Computed values

Ba5 Eu1 (space group Cmmm) by r²SCAN -> plasma frequency ω_p 1.68 eV, RMS Fermi velocity 2.95 ×10⁵ m/s, bulk resistivity × electron mean free path 56.2 ×10⁻¹⁶ Ω m², lowest plasma frequency ω_p 1.27 eV, largest intraband plasma frequency 2.00 eV, product of resistivity and electron mean free path along the most favourable axis 38.4 ×10⁻¹⁶ Ω m²